Hf2O3Se (P-1) by r²SCAN+rVV10 => theoretical smallest direct band-gap energy Eg,dir 2.14 eV
GeRu2O6 (P2/m) by the learned potential PET-MAD, at its own relaxed structure and not DFT's => volume V after geometry optimisation with a machine-learned force field 11.54 Å3/atom, MLIP formation energy (MLIP-relaxed structures) -1.271 eV atom⁻¹, formation energy with respect to competing phases, with relaxations and energies from the same ML interatomic potential 123 meV per atom
InSnBSe5 (P-1) by r²SCAN+rVV10 => D_calc 5.57 g/cc, energy above the convex hull of competing phases 149 meV per atom, E_coh per atom 3.53 eV atom⁻¹
Ti3Mo13 (Amm2), (211) surface by r²SCAN => surface energy σ 3.1 J/m2